reactant complex of the gas-phase protonolysis Ni(acac)2 + HN(CH3)2 → Ni(N(CH3)2)(acac) + Hacac, triplet; Hacac: acetylacetone (enol), acac: acetylacetonate / ωB97X-V / Hirshfeld fragment charge (first reactant) -0.22 e / net spin population on the first reactant fragment 1.93
silicon carbide (F-43m), (110) biaxial tension, equal in-plane strains, zero out-of-plane normal stress / r²SCAN / d(Si–C) of the most stretched bond at biaxial strain ε = 10% 2.075 Å / d(Si–C) of the most stretched bond at biaxial strain ε = 12% 2.120 Å / d(Si–C) of the most stretched bond at biaxial strain ε = 14% 2.168 Å / d(Si–C) of the most stretched bond at biaxial strain ε = 16% 2.219 Å / d(Si–C) of the most stretched bond at biaxial strain ε = 18% 2.274 Å / d(Si–C) of the most stretched bond at biaxial strain ε = 20% 2.332 Å
an O vacancy near the interface of Al2O3 on As-terminated In0.5Ga0.5As(001), 5.2 Å into the amorphous Al2O3 from interface 1, the upper As-terminated (001) face of In0.5Ga0.5As against Al2O3 / HSE06 (remark: one site in one model; shallow levels aren't counted; a lower structure may be missing) / defect charge q stable over the whole In0.5Ga0.5As bandgap 2 e
(Al, W) co-doped monoclinic Hf0.5Zr0.5O2 (P21/c) with 12.5% Al and 6.25% W on the cation sites, stress-free, Hf13Zr13Al4W2O64 SQS supercell, one configuration / LDA (remark: not checked against measurements) / energy difference from the polar Pca2_1 phase, E − E(Pca2_1) -59.3 meV per formula unit
short-circuited Pt(111)/wurtzite Al0.67Sc0.33N(0001)/Pt(111) capacitor, 8 cation planes, ordered alloy with zigzag chains of the minority cation, fcc Pt strained to the film, abrupt single-domain model, first metal plane of the top electrode replaced by Ti, polarization pointing toward the top interface / PBEsol with a finer k-mesh on r2SCAN+rVV10 geometries (remark: the same calculation in HSE06 missed its lab check; an electrode reconstructed) / Schottky barrier for electrons ΦBn (P away from the contact) 1.40 eV / EC − EF at the interface that the polarisation points towards 0.61 eV / Schottky barrier for holes ΦBp (P away from the contact) 1.19 eV / hole barrier height for polarization directed toward the interface 1.98 eV
gas-phase formation of Rh(PH2)(CO)4 and H2 from RhH(CO)4 and PH3 by protonolysis / ωB97X-D3(BJ) / newly formed Rh–P bond distance in product 1 2.42 Å / Mayer bond order (MBO) of the newly formed Rh–P bond in the first product 0.88 / Hirshfeld charge of Rh in the first product 0.17 e / length of the new H-H bond in the second product 0.76 Å / MBO(H–H) for the new bond in product 2 1.00
N on O's site with added H near the interface of amorphous HfO2 on amorphous InGa3Zn2O8, 2.3 Å into the amorphous InGa3Zn2O8 from interface 1 / HSE06 (remark: one site in one model; the passivant doesn't stay bonded at the defect; its depth differs with its charge) / total spin moment in charge state +5 1 μ_B / Hirshfeld spin moment of the N atom carrying the most spin, charge state +5 0.53 μ_B
tantalum (Im-3m), Sn randomly substituted for Ta, N_defects/N_sites = 3.0/100, static ions, directional average / PBEsol + Kubo-Greenwood / residual electrical resistivity 19.9 uOhm cm / residual resistivity per unit defect concentration 6.6 μΩ cm per % of sites
commensurate Si on Si0.75Ge0.25(001), interstitial H (charge +1; 8.2 Å into the Si0.75Ge0.25 from the interface; nearest its centre are H at 0.0 Å, Si at 1.6 Å and Si at 1.6 Å) in a stack / PBEsol on HSE06 geometries (remark: atoms' shifts narrowly missed their lab check; one small model of the interface) / mean defect-induced chemical shift of the silicon 2p binding energy (initial state, 2 atoms at 1.6 Å from the defect centre) 0.84 eV / defect-induced initial-state Ge 2p CLS of a single atom at 3.0 Å from the centre of the defect 0.32 eV / defect-induced initial-state Si 2p CLS of a single atom at 3.0 Å from the centre of the defect 0.30 eV / mean defect-induced chemical shift of the silicon 2p binding energy (initial state, 4 atoms at 3.1 Å from the defect centre) 0.31 eV / defect-induced initial-state Ge 2p CLS of a single atom at 3.9 Å from the centre of the defect 0.24 eV / mean defect-induced chemical shift of the silicon 2p binding energy (initial state, 4 atoms at 4.0 Å from the defect centre) 0.26 eV
clean InP(110) slab, Cl atom (in Cl2HSi; bonded to Si; one of 2 alike) of reacted SiHCl3 (split into Cl2HSi (on P) and Cl (on In)), at a coverage of 0.68/nm² / r2SCAN ΔSCF on r2SCAN+rVV10 geometries (remark: not checked against measurements; other products may be lower) / Cl 2p3/2 binding energy shift relative to Cl bonded to Si in gas-phase SiHCl3 -1.56 eV / initial-state component of the Cl 2p3/2 binding energy shift with respect to Cl bound to Si in gaseous SiHCl3 0.42 eV / final-state contribution to the Cl 2p3/2 core-level shift relative to Cl bonded to Si in gas-phase SiHCl3 -1.98 eV
hafnium silicate (I41/amd), Ti_i, atoms exchanged with reservoirs of the pure elements / r2SCAN with HSE06 band edges (remark: a lower state may be missing; not checked against measurements) / formation energy for EF in the middle of the band gap 2.19 eV / preferred defect charge q with the electron chemical potential at mid-gap 2 e
α-alumina (R-3c), (N_O–Zn_Al) defect complex, charge +1, spin 1/2, about C1 symmetry, nucleus: O with 3 Al at 1.83 to 1.94 Å and 1 Zn at 2.01 Å, 2.99 Å from the atom with the most spin / PBEsol on HSE06 geometries (remark: this charge is never the stable one) / isotropic ¹⁷O HFCC -9.07 MHz / axial component of the ¹⁷O hyperfine tensor, (A∥ − A_iso)/2 -6.21 MHz / oxygen-17 quadrupole coupling constant (QCC) 1.85 MHz / site spin magnetisation (Voronoi-cell integration) 0.036 electrons